{"formula": "gas-phase conversion of Cu(acac) to CuH(CH₃O)(acac) by oxidative addition of CH₃OH", "case": "acac: acetylacetonate", "xc": "ωB97X-D3(BJ)", "Hirshfeld charge of Cu in the first reactant [e]": 0.41, "r(O-H) for the reacting bond of reactant 2 [angstrom]": 0.96, "O-H Mayer BO (reacting bond, reactant 2)": 0.98, "Hirshfeld (stockholder) charge of oxygen in the second reactant [e]": -0.26}
{"formula": "oxidative addition CuI(g) + CH₄(g) → CuH(CH₃)I(g)", "xc": "ωB97X-D3(BJ)", "Hirshfeld charge of Cu in the first reactant [e]": 0.36, "r(C-H) for the reacting bond of reactant 2 [angstrom]": 1.10, "C-H Mayer BO (reacting bond, reactant 2)": 1.00, "Hirshfeld (stockholder) charge of carbon in the second reactant [e]": -0.17}